DFT results

formula; symmetry; system; method; remark; result
Cs2Al2Sb2O7; P-3m1; at 300 kelvin; r²SCAN; -; "lattice thermal conductivity (kL) 2.6 W m⁻¹ K⁻¹; isotopically pure lattice thermal conductivity 2.6 W m⁻¹ K⁻¹; lattice thermal conductivity of a polycrystal with 100 nm grains 2.0 W m⁻¹ K⁻¹; phonon thermal diffusivity Dph 1.6 mm²/s; isochoric heat capacity Cv 1.62 MJ/(m³ K); heat-capacity-weighted anharmonic phonon linewidth as a percentage of frequency 2.3"
CaAu2GeSe4; I222; hole transport; r²SCAN + SOC; The undoped crystal's own electrons and holes change the coefficient by 10 μV/K or more up to 10¹⁸ per cm³ at 900 K, and the second set's often at heavier doping and lower temperature too. Those values hang on the gap, and on giving electrons and holes the same relaxation time. r2SCAN usually makes a gap too narrow. HSE06 gives these bands a gap of 1.52 eV; "Seebeck coefficient at 900 K and a carrier concentration of 1e+18 cm⁻³ 581 uV/K; Seebeck coefficient at 900 K and a carrier concentration of 1e+19 cm⁻³ 394 uV/K; Seebeck coefficient at 900 K and a carrier concentration of 1e+20 cm⁻³ 203 uV/K; Seebeck coefficient at 900 K and a carrier concentration of 1e+21 cm⁻³ 62 uV/K"
Cs3PuO4(OH)2·3H2O; C2/c; -; r²SCAN; -; "vibrational Helmholtz energy A_vib at 50 K 148 meV/atom; vibrational Helmholtz energy A_vib at 100 K 145 meV/atom; vibrational Helmholtz energy A_vib at 200 K 132 meV/atom; vibrational Helmholtz energy A_vib at 298 K 113 meV/atom; vibrational Helmholtz energy A_vib at 600 K 24 meV/atom; vibrational Helmholtz energy A_vib at 1000 K -140 meV/atom"
CaAu4Cd2; I4/mmm; -; r²SCAN; -; "intraband plasma frequency Ωp 5.6 eV; vF,rms 0.92 ×10⁶ m/s; logarithmic average phonon frequency ω_log 7.8 meV; coupling-weighted RMS phonon energy 10 meV; λ⟨(ħω)²⟩ 35 meV²; energy below which phonons contribute 50% of the EPC constant λ 7.1 meV"